We ran HSE06-D3(BJ)//r2SCAN+rVV10 on the reaction Hf(dmae)2* + 2 F* → Hf vacancy + HfF2(dmae)2(g) (dmae = 2-dimethylaminoethoxide) at a top Hf atom (originally bonded to already come out onto the surface, 6.3 Å from its site, and has 6 F) on F-terminated m-HfO<sub>2</sub>(-111) (18.3 F nm⁻²) (on a reconstructed surface, cell area 1.31 nm²) (remark: not checked against measurements; includes a rearrangement of the surface; the last uptake includes an O atom's return to its site; the surface has many rebuilt forms, and lower ones may exist; the surface is metastable, as it has a lower form) and found that its desorption energy of the etching product is 4.03 eV.
We ran RPBE//r2SCAN+rVV10 on the reaction AlCl* + 2 F* → AlF2Cl(g) at the added Al atom (originally bonded to 5 F) on α-AlF<sub>3</sub>(01-12) carrying one AlF<sub>3</sub> adspecies (1.92 nm^2 surface supercell) (remark: not checked against measurements) and found that its desorption energy of the etching product is 1.71 eV.
We ran rev-vdW-DF2//r2SCAN+rVV10 on the reaction AlCl3(NH3)2* + 3 H* (on O) → Al vacancy holding 3 H + AlCl3(NH3)2(g) at a top Al atom (originally bonded to 3 O) on adsorbate-free amorphous Al<sub>2</sub>O<sub>3</sub> (1.11 nm^2 surface supercell) (remark: not checked against measurements; one patch of a glass that a learned potential made) and found that its desorption energy of the etching product is 2.35 eV.